Simulation summary

Si₃H₈ adsorbed on Si-terminated C54 TiSi₂(111) with 8.8 × 10¹⁴ atoms/cm² of predeposited Si, cell cross-section 1.36 nm^2; r2SCAN+rVV10//rev-vdW-DF2 (remark: the same calculation in rev-vdW-DF2 missed its lab check on clean surfaces; an adsorbed state may be short-lived; it may split as it lands; it binds differently on the clean surface); adsorption energy relative to that on the clean surface (positive = destabilized) 0.35 eV
N₂ adsorbed on Si-precovered Mo(110) with 16.9 Si atoms per nm², cell cross-section 1.12 nm^2; optB88-vdW//rev-vdW-DF2 (remark: the same calculation in rev-vdW-DF2 missed its lab check on clean surfaces; it binds differently on the clean surface); adsorption energy relative to that on the clean surface (positive = destabilized) 1.34 eV